HSE06 ΔSCF on r2SCAN+rVV10 geometries gives a surface Al atom (bonded to 3 O, and to O of the adsorbate; 0.3 Å above the adsorbate-free surface's top heavy atom) beside intact adsorbed MoOCl4 on bare alpha-Al2O3 (0001) (surface coverage 0.73 nm⁻²) (remark: its lab check passed, but had no case like this; partly dissociated, with a bond stretched by over 18%; its calibration, in a metal, may not carry over; a bond of the surface opens) a core-level Al 2p3/2 binding energy (from the vacuum level of the adsorbate-free surface, calibrated to one measured line) of 78.79 eV.